{"formula": "tetragonal SrNiPdGe2", "sg": "I-4m2, tetragonal", "xc": "r²SCAN", "interband part of Im ε(ω) at a photon energy of 0.5 eV": 48, "interband part of Im ε(ω) at a photon energy of 0.75 eV": 22, "interband part of Im ε(ω) at a photon energy of 1 eV": 12, "interband part of Im ε(ω) at a photon energy of 1.25 eV": 10, "interband part of Im ε(ω) at a photon energy of 1.5 eV": 9.5, "interband part of Im ε(ω) at a photon energy of 2 eV": 7.8}
{"formula": "orthorhombic BaSr2Al2Sn2", "sg": "Immm, orthorhombic", "xc": "r²SCAN", "interband part of Im ε(ω) at a photon energy of 0.5 eV": 4.6, "interband part of Im ε(ω) at a photon energy of 0.75 eV": 6.0, "interband part of Im ε(ω) at a photon energy of 1 eV": 6.6, "interband part of Im ε(ω) at a photon energy of 1.25 eV": 10, "interband part of Im ε(ω) at a photon energy of 1.5 eV": 11, "interband part of Im ε(ω) at a photon energy of 2 eV": 16}
{"formula": "cubic Cr23C6", "sg": "Fm-3m, cubic", "xc": "r²SCAN", "interband part of Im ε(ω) at a photon energy of 3 eV": 25, "interband part of Im ε(ω) at a photon energy of 5 eV": 10}
{"formula": "hexagonal PaCoGeH", "sg": "P-6m2, hexagonal", "xc": "r²SCAN", "interband part of Im ε(ω) at a photon energy of 0.5 eV": 27, "interband part of Im ε(ω) at a photon energy of 0.75 eV": 13, "interband part of Im ε(ω) at a photon energy of 1 eV": 16, "interband part of Im ε(ω) at a photon energy of 1.25 eV": 25, "interband part of Im ε(ω) at a photon energy of 1.5 eV": 33, "interband part of Im ε(ω) at a photon energy of 2 eV": 28}